Simulation summary

1. rhombohedral Co2 Ni2 Ru1 in R-3m, rhombohedral, -0.8% (0001) biaxial strain: SCAN+rVV10 density of states within about 0.2 eV of the Fermi level 1.036 states/eV per atom, spin polarisation near the Fermi level -38.39 %, largest spin moment on one atom 1.909 μB
2. Al2B2N2SbAs in Cm, on the lattice of Ga2B2N2SbAs: MS0 density of states within about 0.2 eV of the Fermi level 0.029 states/eV per atom
3. orthorhombic Sb1 Zr3 in Pmmn, orthorhombic: HSEsol density of states within about 0.2 eV of the Fermi level 0.732 states/eV per atom
4. tetragonal Fe1 Mn3 Ni2 in P4/mmm, tetragonal, +1.5% (110) biaxial strain: PBEsol density of states within about 0.2 eV of the Fermi level 0.936 states/eV per atom, spin polarisation near the Fermi level 6.18 %, largest spin moment on one atom 3.439 μB, energy relative to the unstrained cell 5.161 meV/atom, mean in-plane stress, positive in tension 4.915 GPa
5. tetragonal Ir2 Ru1 W1 in I-4m2, tetragonal, in the WRuNi2 lattice: HSE12s density of states within about 0.2 eV of the Fermi level 0.441 states/eV per atom, mean Fermi velocity 6.614 10⁵ m/s
6. tetragonal Li1 Ni5 in P4/mmm, tetragonal: PBEsol density of states within about 0.2 eV of the Fermi level 1.349 states/eV per atom, spin polarisation near the Fermi level -71.75 %, largest spin moment on one atom 0.657 μB
7. orthorhombic C1 Si1 W2 in Pmc2_1, orthorhombic: HSE06 density of states within about 0.2 eV of the Fermi level 0.271 states/eV per atom
8. tetragonal Ga1 La1 Mg2 Pt1 in I4mm, tetragonal: r2SCAN density of states within about 0.2 eV of the Fermi level 0.640 states/eV per atom, Drude plasma energy (mean over directions) 4.994 eV, Drude plasma energy (in the basal plane) 5.227 eV, Drude plasma energy (along c) 4.491 eV, resistivity times mean free path, ρλ (mean over directions) 12.01 10⁻¹⁶ Ω m², resistivity times mean free path, ρλ (in the basal plane) 10.49 10⁻¹⁶ Ω m²
9. cubic Al1 Ba1 in Pm-3m, cubic: LDA density of states within about 0.2 eV of the Fermi level 0.953 states/eV per atom, mean Fermi velocity 4.181 10⁵ m/s
10. orthorhombic Ge1 Ni4 Y1 in Cmmm, orthorhombic: OFR2 density of states within about 0.2 eV of the Fermi level 0.657 states/eV per atom
11. Ba2TiTaO6 in P4/mmm: HSE06 density of states within about 0.2 eV of the Fermi level 0.139 states/eV per atom
12. NaZrS2 in R-3m: PBEsol density of states within about 0.2 eV of the Fermi level 0.381 states/eV per atom, mean Fermi velocity 5.318 10⁵ m/s, Drude plasma energy (mean over directions) 3.990 eV, Drude plasma energy (in the basal plane) 4.791 eV, Drude plasma energy (along c) 1.358 eV, resistivity times mean free path, ρλ (mean over directions) 17.95 10⁻¹⁶ Ω m²
13. CoPt4 in I4/m: PBEsol density of states within about 0.2 eV of the Fermi level 1.343 states/eV per atom, spin polarisation near the Fermi level -18.00 %, shear modulus (Hill average) 96.34 GPa, Young's modulus (Hill average) 258.3 GPa, elastic constant C11 378.9 GPa, elastic constant C12 200.9 GPa
14. NbBSe in R-3m: rVV10 density of states within about 0.2 eV of the Fermi level 0.247 states/eV per atom
15. tetragonal Cr1 Ru1 Ta1 Zr1 in P4mm, tetragonal: LDA density of states within about 0.2 eV of the Fermi level 0.800 states/eV per atom, mean Fermi velocity 3.580 10⁵ m/s, spin polarisation near the Fermi level -2.96 %, largest spin moment on one atom 0.439 μB
16. W2V3 in Fmmm, on the lattice of Ta2V3: HSE06 density of states within about 0.2 eV of the Fermi level 0.774 states/eV per atom
17. cubic Mn1 Ni1 Pt1 Sc1 in F-43m, cubic: HISS density of states within about 0.2 eV of the Fermi level 0.210 states/eV per atom, spin polarisation near the Fermi level 83.43 %, largest spin moment on one atom 4.505 μB
18. AgTaWMo in Pm: TM density of states within about 0.2 eV of the Fermi level 0.808 states/eV per atom, mean Fermi velocity 3.360 10⁵ m/s
19. tetragonal Mo1 Ru1 Ta1 W1 in P4mm, tetragonal, in the TiTaMoRu lattice: PBEsol+SOC density of states within about 0.2 eV of the Fermi level 0.695 states/eV per atom, mean Fermi velocity 3.416 10⁵ m/s
20. BaCdGe in P63/mmc, on the lattice of BaAuGe: r2SCAN+rVV10 density of states within about 0.2 eV of the Fermi level 0.263 states/eV per atom
21. orthorhombic Ni1 Si1 in Pmmn, orthorhombic, in the NiAl lattice: HSE06 density of states within about 0.2 eV of the Fermi level 0.178 states/eV per atom, mean Fermi velocity 5.817 10⁵ m/s
22. tetragonal ordered BaGa0.5Al3.5 in P-4m2, tetragonal: OFR2 (remark: doubtful) density of states within about 0.2 eV of the Fermi level 0.209 states/eV per atom
23. Hf2WPd in P4/mmm, +1.5% uniaxial strain along [110]: LDA+SOC density of states within about 0.2 eV of the Fermi level 0.699 states/eV per atom, mean Fermi velocity 3.851 10⁵ m/s
24. cubic Al1 Pd1 Rh1 Zn1 in F-43m, cubic: PBEsol density of states within about 0.2 eV of the Fermi level 0.435 states/eV per atom, mean Fermi velocity 5.363 10⁵ m/s